First-principles data

NiMgNa2F6 [#14]; r²SCAN+U; largest sphere-integrated spin magnetic moment: 1.76 μ_B; average spin splitting in the highest 1 eV of occupied states: 0.005 eV; mean spin-splitting energy over the first 1 eV of the unoccupied bands: 0.001 eV; ΔE (lowest non-altermagnetic order minus lowest altermagnetic order): 0.0 meV per magnetic atom
Ga4ZnCo5 [#123]; r2SCAN meta-GGA; largest sphere-integrated spin magnetic moment: 1.02 μ_B
V5Mn7O16 [#14]; r²SCAN+U; largest sphere-integrated spin magnetic moment: 4.01 μ_B; average spin splitting in the highest 1 eV of occupied states: 0.008 eV; mean spin-splitting energy over the first 1 eV of the unoccupied bands: 0.007 eV
MoAlCa2O5 [#9]; r²SCAN+U; largest sphere-integrated spin magnetic moment: 1.62 μ_B; average spin splitting in the highest 1 eV of occupied states: 0.021 eV; mean spin-splitting energy over the first 1 eV of the unoccupied bands: 0.017 eV; ΔE (lowest non-altermagnetic order minus lowest altermagnetic order): 0.3 meV per magnetic atom